Calculated properties

Within r2SCAN linear response, NiOsO4 (P2/c) (transition: Curie) is found to have a θ_CW (linear response) of -454 K and a magnon bandwidth from linear-response theory of 285 meV.
Within r2SCAN linear response, CrTcF8 (C2/c) (transition: Néel) is found to have a θ_CW (linear response) of 16 K.
CsFeO2 (P212121) (transition: Néel) was studied in r2SCAN linear response, where its θ_CW (linear response) equals -1577 K, its magnon bandwidth from linear-response theory equals 190 meV and its linear-response magnon speed equals 61.5 km s⁻¹.
Within r2SCAN linear response, WMo(PO4)2 (Cm) is found to have a θ_CW (linear response) of -899 K.
Zn2Ni3Co2Se7 (C2) (transition: Curie) was studied in r2SCAN linear response, where its θ_CW (linear response) equals -371 K and its magnon bandwidth from linear-response theory equals 155 meV.
Within r2SCAN linear response, Mn2SnS4 (Cmmm) (transition: Néel) is found to have a θ_CW (linear response) of -335 K, a magnon bandwidth from linear-response theory of 29 meV and a linear-response magnon speed of 12.8 km s⁻¹.
Sr2CrRuO6 (R-3) (transition: Curie) was studied in PBE+U linear response, where its θ_CW (linear response) equals -864 K and its magnon bandwidth from linear-response theory equals 142 meV.
MnNiAs (F-43m) (transition: Curie) was studied in PBE linear response, where its θ_CW (linear response) equals 1263 K.
Within r2SCAN linear response, iron(III) selenide (Cc) (transition: Néel) is found to have a θ_CW (linear response) of -1761 K.
Within r2SCAN linear response, MnO (P42/mnm) is found to have a θ_CW (linear response) of -1030 K. As measured, MnO (fcc, Fm-3m) has a Curie-Weiss temperature of -610 K.
Fe2CoRh (Fm-3m) (transition: Curie) was studied in PBE linear response, where its θ_CW (linear response) equals 1137 K and its magnon bandwidth from linear-response theory equals 927 meV.
Within r2SCAN linear response, Rb2Mn4AuAs3 (P4/mmm) is found to have a θ_CW (linear response) of -2508 K.